Ba3Au2Ge4 (C2/m), (110) surface, 8.3 Å film
functional: optB88-vdW
remark: doubtful: it includes the strain energy of another functional's geometry
surface formation energy: 0.74 J/m^2

Ni2Mo3O8 (P63mc), substitutional chromium on the nickel site (4-fold site), 1 in 4
functional: AM05
remark: doubtful: the moment doesn't fit the electron count, so bands are partly filled on this k-mesh
total spin moment m_s of the cell: 8.961 μ_B
maximum site-projected spin moment: 3.128 μ_B